Simulation summary

We ran DFT (r2SCAN) on tetragonal Al16Rh3Sc4 in P4/mmm and found that its reflectance (450 nm) is 53 %, its reflectance (550 nm) is 56 %, its reflectance (633 nm) is 55 % and its reflectance (650 nm) is 56 %.

When rhombohedral OsSrCl6 in R-3m is calculated with r2SCAN+rVV10, the energy above hull is 75 meV/atom, the cohesive energy is 3.75 eV/atom, the density is 4.15 g/cm³ and the formation energy with spin-orbit coupling is -1.434 eV/atom.

We ran DFT (r2SCAN) on monoclinic Ir2BaAs2 in C2/c and found that its formation energy is -0.7 eV per atom.

When hcp Ni in P63/mmc is calculated with DFT (r2SCAN), the states at the Fermi level per eV per atom of its element (Ni 3d) is 1.45.

When cubic InAg4Y in F-43m is calculated with DFT (r2SCAN), the field gradient Vzz (Y) is 0.00 ×10²¹ V/m², the field gradient Vzz (Ag) is -9.74 ×10²¹ V/m², the field gradient's asymmetry (Ag) is 0.00 and the field gradient Vzz (In) is 0.00 ×10²¹ V/m².

We ran DFT (r2SCAN) on tetragonal RuMoTi6 in I4/mmm and found that its states at the Fermi level is 0.83 per eV per atom.

We ran r2SCAN+U on monoclinic TaRuCuO6 in Pc and found that its sizes of spin moments (with spin-orbit coupling, Cu) is 0.74 μB and its sizes of spin moments (with spin-orbit coupling, Ru) is 1.44 μB.

When tetragonal AuPt2Mg3 in P4/mmm is calculated with DFT (r2SCAN), the mean Bader basin volume (Mg) is 5.3 Å³, the mean Bader basin volume (Pt) is 26.8 Å³ and the mean Bader basin volume (Au) is 27.2 Å³.